Calculated properties

Compound & Symmetry & Case & Method & Remark & Energy relative to the Pm-3m phase [meV atom⁻¹] \\
\hline
tetragonal PbHfO3 (lead hafnate) & P4mm, No. 99 & - & SevenNet-l3i5 (machine-learned potential) & - & -22.15 \\
cubic PTO & - & started as Pmmm & DFT-r2SCAN & - & 0.00 \\
rhombohedral YAlO3 (yttrium orthoaluminate) & R-3c, No. 167 & - & AM05 & doubtful: it includes the strain energy of another functional's geometry & -104.2 \\
cubic PZO & Pm-3m, No. 221 & started as Pmmm & DFT-r2SCAN & - & 0.00 \\
tetragonal BTO & P4mm, No. 99 & - & AM05 & doubtful: it includes the strain energy of another functional's geometry & -6.14 \\